First-principles data

formula & space group & functional & result \\
\hline
C18H10N2SSe & Pmn2_1 & r²SCAN+rVV10 & mean C Bader volume 10.1 Å3; mean H Bader volume 6.4 Å3; mean N Bader volume 16.9 Å3; mean Se Bader volume 28.5 Å3; mean S Bader volume 26.0 Å3 \\
Sm3Co6Sn5 & Immm & r2SCAN & mean Sm Bader volume 18.9 Å3; mean Co Bader volume 14.9 Å3; mean Sn Bader volume 24.2 Å3 \\